First-principles data

According to rev-vdW-DF2//r²SCAN+rVV10, the reaction Ru(PhEt)(Et-chd) → Ru(PhEt)* + Et-chd (Ru(PhEt)(Et-chd) = (1-ethyl-1,4-cyclohexadiene)(ethylbenzene)ruthenium) on pristine amorphous Al₂O₃ (lateral cell area: 1.11 nm²) (remark: r2SCAN+rVV10 missed its lab check on barriers; a higher saddle may lie on the way; a lower path may exist; crowded by its periodic images; one patch of a glass that a learned potential made; the saddle may be that of another motion) has a transition-state energy (relative to the separated reactants) of 0.28 eV.

At the transition-state theory on r²SCAN+rVV10 level, the reaction Hf(NMe2)4 → HfC8H24N4(H)* (in which the surface's O-H bond parts, with what it took from the surface in brackets; Hf(NMe2)4 = tetrakis(dimethylamido)hafnium) at a full inhibitor layer of p-toluidine (bound by toluidine + OH* → C7H8N* + H2O; 4.2 per nm²), less one molecule per cell, on amorphous HfO₂ surface with an OH density of 6.7 nm⁻² (1.19 nm² surface unit cell, gas-phase pressure of 10 Pa) (remark: not checked against measurements; one patch of a glass that a learned potential made; with estimated vibrations) shows a Arrhenius activation energy of the reaction from the adsorbed state (250 °C) of 0.60 eV, a log10 of the prefactor of the reaction from the adsorbed state in s⁻¹ (250 °C) of 9.1, a log10 of the rate constant of the reaction from the adsorbed state in s⁻¹ (250 °C) of 3.3, a log10 of the reverse rate constant in s⁻¹ (250 °C) of 10.5 and a log10 of the forward rate per site in s⁻¹, ignoring the reverse reaction (250 °C) of -3.7.

At the transition-state theory on optB88-vdW//r²SCAN+rVV10 level, pyridine adsorbed on distorted cubic TaN(100), bare (1.54 nm² surface unit cell, gas-phase pressure of 10 Pa) (remark: not checked against measurements; a structure isn't fully relaxed; its electronic state is in doubt; the ideal slab's distortion is peculiar to this cell) shows a log10 of the equilibrium fractional coverage by the intact molecule, ignoring reactions (250 °C) of 0.0.

At the transition-state theory on rev-vdW-DF2//r²SCAN+rVV10 level, the reaction Rh(acac)3 → Rh(acac)2* + acac* (Rh(acac)3 = tris(acetylacetonato)rhodium) on bare Ru(0001) slab (1.57 nm² surface unit cell, gas-phase pressure of 10 Pa) (remark: this method missed its lab check on sticking probabilities; crowded by its periodic images; from a constrained structure, not a true saddle; the adsorbed molecule has a nearly broken bond; with estimated vibrations) shows a log10 of the rate constant of the reaction from the adsorbed state in s⁻¹ (250 °C) of 4.3.

At the transition-state theory on rev-vdW-DF2//r²SCAN+rVV10 level, the reaction Ru(tmm)(CO)3 → Ru(tmm)(CO)2* + CO* (Ru(tmm)(CO)3 = tricarbonyl(trimethylenemethane)ruthenium) at a full inhibitor layer of diethyl disulfide (bound by Et2S2 → 2 C2H5S*; 2.8 per nm²) on clean TiN(100) (1.78 nm² surface unit cell, gas-phase pressure of 10 Pa) (remark: not checked against measurements; its electronic state is in doubt; the product can fall back, so it assumes a further step that takes 1 s; with estimated vibrations) shows a log10 of the net rate per site in s⁻¹, ignoring competing reactions (150 °C) of -27.5, a log10 of the net rate per site in s⁻¹, ignoring competing reactions (250 °C) of -22.8 and a log10 of the net rate per site in s⁻¹, ignoring competing reactions (350 °C) of -20.8.

At the transition-state theory on HSE06-D3(BJ)//r²SCAN+rVV10 level, Mo(CO)6 adsorbed on α-cristobalite SiO₂(101) with a surface Si-H density of 4.9 nm⁻² (1.63 nm² surface unit cell, gas-phase pressure of 10 Pa) (remark: not checked against measurements) shows a log10 of the equilibrium fractional coverage by the intact molecule, ignoring reactions (250 °C) of -8.5.

According to transition-state theory on HSE06-D3(BJ)//r²SCAN+rVV10, the reaction O-H* + MoCp2H2 → O-MoH(C5H5)2* + H2 (MoCp2H2 = bis(cyclopentadienyl)dihydridomolybdenum) on amorphous Ta₂O₅ surface with an OH density of 4.7 nm⁻² (1.27 nm² surface unit cell, gas-phase pressure of 10 Pa) (remark: r2SCAN+rVV10 missed its lab check on sticking probabilities; a lower path may exist; a structure isn't fully relaxed; one patch of a glass that a learned potential made; the slab has a lower form) has a Arrhenius activation energy of the reaction from the adsorbed state (250 °C) of 1.58 eV, a log10 of the rate constant of the reaction from the adsorbed state in s⁻¹ (250 °C) of -2.4, a log10 of the reverse rate constant in s⁻¹ (250 °C) of -0.5 and a log10 of the reaction probability per collision (250 °C) of -5.8.

According to transition-state theory on optB88-vdW//r²SCAN+rVV10, the reaction [C2F3O2]* + HfCl4 → Cl* + [C2F3O2]HfCl3* at a full inhibitor layer of CF3COOH (bound by CF3COOH → C2O2F3* + ½ H2; 6.1 per nm²), less one molecule per cell, on bare Cu(111) slab (1.48 nm² surface unit cell, gas-phase pressure of 10 Pa) (remark: not checked against measurements; from a constrained structure, not a true saddle; the top may be a constrained point on the way into the layer; with estimated vibrations) has a log10 of the rate constant of the reaction from the adsorbed state in s⁻¹ (250 °C) of 7.9.

At the transition-state theory on optB88-vdW//r²SCAN+rVV10 level, the reaction Ru(tmm)(CO)3 → C7H5O3Ru* + H* (by C-H scission; Ru(tmm)(CO)3 = tricarbonyl(trimethylenemethane)ruthenium) at a full inhibitor layer of acetic acid (bound by AcOH → C2H3O2* + ½ H2; 7.2 per nm²) on bare Pt(111) slab (1.67 nm² surface unit cell, gas-phase pressure of 10 Pa) (remark: not checked against measurements; a structure isn't fully relaxed; an inhibitor lifts off the surface, over an unknown barrier; from a constrained structure, not a true saddle; includes a rearrangement of the surface; other bonds change too; the final products' energy is unknown; the inhibitors move aside, over an unknown barrier; with estimated vibrations) shows a log10 of the net rate per site in s⁻¹, ignoring competing reactions (150 °C) of -42.7, a log10 of the net rate per site in s⁻¹, ignoring competing reactions (250 °C) of -34.9 and a log10 of the net rate per site in s⁻¹, ignoring competing reactions (350 °C) of -29.6.

According to r²SCAN+rVV10, H2 adsorbed on hydroxylated monoclinic ZrO2(-111), with 4.5 bridging OH per nm², carrying the product of O-H* + Ru(EtCp)(dmpd) → O-Ru(EtCp)* + Hdmpd (lateral cell area: 1.33 nm²) (remark: includes a rearrangement of the surface) has a shortest distance from the molecule's H to the surface's Zr of 2.60 Å and a net Bader charge of the adsorbed molecule of -0.02 e.

At the HSE06-D3(BJ)//r²SCAN+rVV10 level, the reaction [C4H9S]* + Ru(tmm)(CO)3 → [C4H9S]Ru(tmm)(CO)2* + CO (Ru(tmm)(CO)3 = tricarbonyl(trimethylenemethane)ruthenium) at a full inhibitor layer of butanethiol (bound by BuSH + NH2* → C4H9S* + NH3; 3.4 per nm²), less one molecule per cell, on Si(100)-(2×1), with one NH2 and one H on each dimer, and every NH2 on the same side of the row (1.18 nm² cell) (remark: not checked against measurements; an unconfirmed saddle) shows a transition-state energy (relative to the separated reactants) of 1.31 eV and an activation barrier (from the adsorbed state) of 1.90 eV.

According to HSE06-D3(BJ)//r²SCAN+rVV10, the reaction N-H* + NiCp2 → N-Ni(C5H5)* + CpH (NiCp2 = bis(cyclopentadienyl)nickel) on amorphous Si₃N₄ with 4.3×10¹⁴ cm⁻² NH₂ and 4.3×10¹⁴ cm⁻² NH (lateral cell area: 1.16 nm²) (remark: not checked against measurements; its edge-sharing tetrahedra may be unusually reactive; one patch of a glass that a learned potential made; the slab has a lower form) has a reaction energy (from the separated reactants to the adsorbed products) of 0.34 eV, a reaction energy (from the separated reactants to the separated products) of 0.64 eV, a reaction energy (from the separated reactants to the separated products, with the surface annealed) of 0.42 eV and a desorption energy of the gaseous product of 0.30 eV.

According to transition-state theory on ωB97M-V//r²SCAN+rVV10, H2 adsorbed on MoOF₄-reacted amorphous WO₃ (4.1 OH/nm², tungsten native-oxide model), i.e. after O-H* + MoOF₄ → O-MoOF₃* + HF (lateral cell area: 1.46 nm²) (remark: not checked against measurements; one patch of a glass that a learned potential made; the precursor's own reaction is doubtful) has a log10 of the rate constant of molecular desorption in s⁻¹ (350 °C) of 13.0 and a log10 of the rate constant of molecular desorption in s⁻¹ (450 °C) of 12.9.

At the transition-state theory on optB88-vdW//r²SCAN+rVV10 level, the reaction MoCl5 → MoCl4* + Cl* at a full inhibitor layer of benzoic acid (bound by PhCOOH → C7H5O2* + ½ H2; 2.0 per nm²) on bare W(110) slab (1.48 nm² surface unit cell, gas-phase pressure of 10 Pa) (remark: not checked against measurements; the inhibitors move aside, over an unknown barrier; the product can fall back, so it assumes a further step that takes 1 s; with estimated vibrations) shows a log10 of the net rate per site in s⁻¹, ignoring competing reactions (250 °C) of -1.3, a log10 of the net rate per site in s⁻¹, ignoring competing reactions (400 °C) of -3.5 and a log10 of the net rate per site in s⁻¹, ignoring competing reactions (550 °C) of -5.3.

According to HSE06-D3(BJ)//r²SCAN+rVV10, the reaction Ru(dmbd)(CO)3 → Ru(dmbd)(CO)2* + CO (Ru(dmbd)(CO)3 = tricarbonyl(2,3-dimethylbutadiene)ruthenium) on 4H-SiC(0001) slab with every top-layer silicon atom terminated by one hydrogen atom (lateral cell area: 0.98 nm²) (remark: not checked against measurements; on the hexagonally stacked one of this polytype's two terraces) has a reaction energy (from the separated reactants to the adsorbed products) of 0.81 eV, a reaction energy (from the separated reactants to the separated products) of 0.96 eV and a desorption energy of the gaseous product of 0.15 eV.

At the transition-state theory on r²SCAN+rVV10 (no better than guessing on published processes) level, the initial uptake of Mo(CO)6 with no inhibitor on bare Mo(110) versus amorphous HfO2 with 6.7 F per nm² (precursor at 10 Pa) (remark: this method missed its lab check on sticking probabilities; first steps on ideal surfaces, not a film's selectivity; one patch of a glass that a learned potential made; the slab has a lower form; this approach missed its lab check on selectivity; uptake on Mo(110) may be too high) shows a log10 of the uptake rate on Mo(110) over that on fluorinated HfO2 (150 °C) of 10.7, a log10 of the uptake rate on Mo(110) over that on fluorinated HfO2 (250 °C) of 9.6 and a log10 of the uptake rate on Mo(110) over that on fluorinated HfO2 (350 °C) of 8.8.

At the transition-state theory on HSE06-D3(BJ)//r²SCAN+rVV10 level, the reaction O-H* + MoF6 → O-MoF5* + HF (with that O pulled off the surface in the product's settled form) on (0001) facet of wurtzite-type ZnO bearing 5.6 bridging hydroxyl (OH) groups per square nanometer (1.08 nm² surface unit cell, gas-phase pressure of 10 Pa) (remark: not checked against measurements; the polar slab has an unscreened field) shows a Arrhenius activation energy of desorption of the gaseous product (250 °C) of 0.45 eV and a log10 of the rate constant of desorption of the gaseous product in s⁻¹ (250 °C) of 11.0.

At the r²SCAN+rVV10 level, MoO2Cl2 adsorbed on a full inhibitor layer of butanethiol (bound by BuSH → C4H9S* + ½ H2; 7.0 per nm²) on bare Rh(111) (0.99 nm² cell) (remark: r2SCAN+rVV10's magnetism here may be an artefact) shows a shortest distance from the molecule's Mo to an inhibitor's H of 3.16 Å, a height of the precursor's Mo above the undisturbed layer's top heavy atom of 3.1 Å and a net Bader charge of the adsorbed molecule of -0.29 e.

At the transition-state theory on optB88-vdW//r²SCAN+rVV10 level, the reaction Ru(tmm)(CO)3 → Ru(tmm)(CO)2* + CO* (Ru(tmm)(CO)3 = tricarbonyl(trimethylenemethane)ruthenium) on O-precovered Mo(110) (θ = 0.5 ML, threefold hollows, 2×1 structure) (1.12 nm² surface unit cell, gas-phase pressure of 10 Pa) (remark: r2SCAN+rVV10 missed its lab check on sticking probabilities; a lower, reacted state exists) shows a log10 of the rate constant of the reaction from the adsorbed state in s⁻¹ (250 °C) of 10.5.

According to transition-state theory on r²SCAN+rVV10, the reaction Co(CO)3(NO) → O* + C3CoNO3* on bare Co(0001) slab (0.84 nm² surface unit cell, gas-phase pressure of 10 Pa) (remark: this method missed its lab check on sticking probabilities; with estimated vibrations) has a log10 of the net rate per site in s⁻¹, ignoring competing reactions (150 °C) of 4.3, a log10 of the net rate per site in s⁻¹, ignoring competing reactions (250 °C) of 4.2, a log10 of the net rate per site in s⁻¹, ignoring competing reactions (350 °C) of 4.2 and a log10 of the net rate per site in s⁻¹, ignoring competing reactions (450 °C) of 4.2.

According to transition-state theory on rev-vdW-DF2//r²SCAN+rVV10, the reaction [C4H9O3P]H* + Ru(EtCp)2 → [C4H9O3P]Ru(EtCp)* + EtCpH (Ru(EtCp)2 = bis(ethylcyclopentadienyl)ruthenium) at a full inhibitor layer of butylphosphonic acid (bound by BuPO3H2 + OH* → PC4H10O3* + H2O; 3.4 per nm²), less one molecule per cell, on amorphous MoO₃, OH coverage 4.1 nm⁻² (native MoOx model) (1.46 nm² surface unit cell, gas-phase pressure of 10 Pa) (remark: not checked against measurements; may be too low, as electrons probably enter the slab's coarsely sampled conduction band; one patch of a glass that a learned potential made; the reference layer relaxed to a lower form; with estimated vibrations) has a Arrhenius activation energy of desorption of the gaseous product (250 °C) of 1.54 eV and a log10 of the rate constant of desorption of the gaseous product in s⁻¹ (250 °C) of 3.8.

At the transition-state theory on rev-vdW-DF2//r²SCAN+rVV10 level, the reaction Hf(NMe2)4 → Hf(NMe2)3* + NMe2* (Hf(NMe2)4 = tetrakis(dimethylamido)hafnium) on bare β-Mo2N(001) (1.44 nm² surface unit cell, gas-phase pressure of 10 Pa) (remark: this method missed its lab check on sticking probabilities; its electronic state is in doubt; r2SCAN+rVV10's magnetism here may be an artefact; the product can fall back, so it assumes a further step that takes 1 s; the saddle may be that of another motion; the slab has a lower form; with estimated vibrations) shows a log10 of the net rate per site in s⁻¹, ignoring competing reactions (150 °C) of -4.4, a log10 of the net rate per site in s⁻¹, ignoring competing reactions (250 °C) of -3.6, a log10 of the net rate per site in s⁻¹, ignoring competing reactions (350 °C) of -3.1 and a log10 of the net rate per site in s⁻¹, ignoring competing reactions (450 °C) of -2.7.

According to rev-vdW-DF2//r²SCAN+rVV10, the reaction C4H9S* → C4H9* + S* at a full inhibitor layer of butanethiol (bound by BuSH → C4H9S* + H*; 4.4 per nm²) on unpassivated (010)-oriented NiSi (Pnma axes, with b the smallest lattice constant) (lateral cell area: 1.13 nm²) (remark: r2SCAN+rVV10 missed its lab check on layers' densities and losses; the products may lie far above their lowest places; the slab has a lower form) has a reaction energy (to the adsorbed products) of 0.08 eV.

According to transition-state theory on optB88-vdW//r²SCAN+rVV10, the reaction Si(nPr)(OMe)3 → Si(nPr)(OMe)2* + OMe* (Si(nPr)(OMe)3 = trimethoxy(propyl)silane) on wurtzite CoO(0001) with 5.7 bridging OH per nm² (a model of native cobalt oxide) (1.40 nm² surface unit cell, gas-phase pressure of 10 Pa) (remark: r2SCAN+rVV10 missed its lab check on sticking probabilities; a higher saddle may lie on the way; a lower path may exist; includes a rearrangement of the surface; this method nearly closes the oxide's gap; with estimated vibrations) has a log10 of the rate constant of the reaction from the adsorbed state in s⁻¹ (250 °C) of 6.6.